DFT results

compound & space group & system & theory & calculated VBM–CBM gap [eV] \\
\hline
SnPtS₂Se₂ & Pm & under biaxial strain of +4.5% in the (001) plane & DFT-PBEsol & 0.0 \\